First-principles data

Task: estimate the PBEsol result for S substituting for O (site 2 of 10) in TaNb3O10 in P1 (1 in 20) (remark: doubtful: it relaxed to a cell whose proportions differ from the given one's by over 8%).
Answer: substitution energy E_sub 3.79 eV

Task: estimate the BEEF-vdW result for Co at the Ni position in MgTiNi2Sb2 in No. 122 (site fraction 1/8) (remark: doubtful: it includes the strain energy of another functional's geometry).
Answer: substitution energy E_sub 0.42 eV

Q: What does PET-OMat-S (machine-learned potential) give for Sr at the Ba position in LiBa2RuO6 in No. 225 (site fraction 1/8)?
A: The substitution energy E_sub is 0.04 eV.

Q: What does r2SCAN-L give for a substitutional Be impurity in bcc gold (site fraction 1/32)?
A: The substitution energy E_sub is 0.50 eV.

Q: What does HSE06 give for Ca at the Sr position in SrMg2Bi2 in No. 2 (site fraction 1/5) (remark: doubtful: it includes the strain energy of another functional's geometry)?
A: The substitution energy E_sub is 0.44 eV.

Task: estimate the r2SCAN+rVV10 result for Mg at the Cu position in Cu3NbS3Se in No. 160 (site fraction 1/12) (remark: doubtful: it includes the strain energy of another functional's geometry).
Answer: substitution energy E_sub -0.21 eV

Task: estimate the r2SCAN+SOC result for Br substituting for I (3-fold site) in Zr6CI12 in R-3 (1 in 24) (remark: doubtful: it includes the strain energy of another functional's geometry).
Answer: substitution energy E_sub -0.58 eV

Task: estimate the PBEsol result for Hf substituting for V in Mg3V2O8 in Cmce (1 in 4).
Answer: substitution energy E_sub 0.53 eV

Q: What does HSE06 give for As at the Si position (site 2 of 3) in VNi2Si3 in No. 160 (site fraction 1/12)?
A: The substitution energy E_sub is 0.72 eV.

Task: estimate the r2SCAN+rVV10 result for Fe at the Ir position in Ca4Ir in No. 221 (site fraction 1/8) (remark: doubtful: it includes the strain energy of another functional's geometry).
Answer: substitution energy E_sub 2.07 eV

Q: What does HSE06 give for Se at the Br position in Zn2PBr in No. 115 (site fraction 1/8) (remark: doubtful: it includes the strain energy of another functional's geometry)?
A: The substitution energy E_sub is 1.35 eV.

Q: What does HSE06 give for Y at the Ca position in Ca2ScRh7P3 in No. 119 (site fraction 1/4)?
A: The substitution energy E_sub is -1.33 eV.

Task: estimate the HSE06 result for B at the C position (next to 6 Nb) in TiNbCAs in No. 164 (site fraction 1/8).
Answer: substitution energy E_sub -0.02 eV

Task: estimate the rev-vdW-DF2 result for C at the Se position (site 1 of 4) in 4Hc-tantalum diselenide in No. 186 (site fraction 1/24) (remark: doubtful: it includes the strain energy of another functional's geometry).
Answer: substitution energy E_sub 2.65 eV

Task: estimate the r²SCAN result for K substituting for Ti in TiO2-II in Pbcn (1 in 8) (remark: doubtful: the cell isn't fully relaxed).
Answer: substitution energy E_sub 11.62 eV

Q: What does HSE06 give for Zn at the In position in LiInSi2O6 pyroxene (site fraction 1/4) (remark: doubtful: it includes the strain energy of another functional's geometry)?
A: The substitution energy E_sub is 3.16 eV.

Task: estimate the PET-OMat-S (machine-learned potential) result for Ga at the Ni position (next to 4 Ni, 4 Pd and 4 Pt) in FePtPd2Ni4 in No. 47 (site fraction 1/16).
Answer: substitution energy E_sub -1.24 eV

Task: estimate the r²SCAN result for Zn at the Ga position (12-fold site) in CaPtGa5 in No. 123 (site fraction 1/20).
Answer: substitution energy E_sub 0.18 eV

Q: What does r²SCAN give for Sn at the Cu position (site 1 of 2) in luzonite Cu3AsS4 (site fraction 1/12)?
A: The substitution energy E_sub is 1.07 eV.

Task: estimate the r2SCAN+D4 result for Au at the Zn position (site 2 of 3) in BaZn5 in No. 63 (site fraction 1/20).
Answer: substitution energy E_sub -0.49 eV

Q: What does vdW-DF-cx give for Si at the Al position in Pb2AlTaO6 in No. 148 (site fraction 1/4) (remark: doubtful: it includes the strain energy of another functional's geometry)?
A: The substitution energy E_sub is 3.03 eV.

Q: What does r²SCAN give for Fe at the Cr position (site 2 of 2) in chrome carbide in No. 63 (site fraction 1/18)?
A: The substitution energy E_sub is 1.02 eV.

Task: estimate the r²SCAN result for Co substituting for Mg in MgO2 in Pa-3 (1 in 16) (remark: doubtful: two programs disagree under PBEsol).
Answer: substitution energy E_sub 3.55 eV

Task: estimate the LDA result for S at the Br position in Cs2TaBrI5 in No. 107 (site fraction 1/4) (remark: doubtful: it includes the strain energy of another functional's geometry).
Answer: substitution energy E_sub 0.15 eV

Task: estimate the r²SCAN result for Pt substituting for Ni in NiZrGeAs in P4/nmm (1 in 8).
Answer: substitution energy E_sub 0.30 eV

Task: estimate the r²SCAN result for Cl at the S position (site 7 of 7) in MgZn6S7 in No. 160 (site fraction 1/21).
Answer: substitution energy E_sub 1.95 eV

Q: What does HSE06 give for Al at the Co position in CuCoSnS4 in No. 74 (site fraction 1/4) (remark: doubtful: it includes the strain energy of another functional's geometry)?
A: The substitution energy E_sub is -1.81 eV.

Q: What does WC give for Lu substituting for La (15-fold site) in La3Cu in Pnma (1 in 24) (remark: doubtful: it includes the strain energy of another functional's geometry)?
A: The substitution energy E_sub is 0.05 eV.

Task: estimate the PET-OMat-S (machine-learned potential) result for P substituting for N in BN in F-43m (1 in 27).
Answer: substitution energy E_sub 6.76 eV

Q: What does r²SCAN give for Pb at the Sn position in La5Ir2Sn in No. 69 (site fraction 1/4)?
A: The substitution energy E_sub is 0.20 eV.

Task: estimate the PBEsol+SOC result for Al at the Mg position in Mg2LaPd in No. 63 (site fraction 1/12).
Answer: substitution energy E_sub -0.47 eV

Q: What does optB88-vdW give for Sb at the S position (site 5 of 8) in Sn3Pt2S8Se2 in No. 156 (site fraction 1/24) (remark: doubtful: it includes the strain energy of another functional's geometry)?
A: The substitution energy E_sub is 0.72 eV.